{"formula": "V2Co3Sn2", "sg": "R3m", "xc": "r2SCAN", "remark": "the magnetic order is undecided", "maximum on-site magnetic moment [Bohr magnetons]": 1.46, "μ_0M_s [T]": 0.34, "unsigned degree of spin polarisation at EF [%]": 100, "energy advantage of parallel spin alignment over the best alternative arrangement [meV per magnetic atom]": 3}
{"formula": "Ba3WN4", "sg": "I-43m", "xc": "HSE06", "calculated smallest direct band-gap energy Eg,dir [eV]": 2.80}